DFT results

formula & system & method & remark & lower bound on the imaginary barrier frequency ω‡ [1/cm] \\
\hline
bare β-Si3N4(0001) & reaction SiH(NMe2)3 → SiH(NMe2)2* + NMe2* (dissociative adsorption), periodic cell with a 1.50 nm² cross section & r²SCAN+rVV10 & so low a frequency is only rough & 94 \\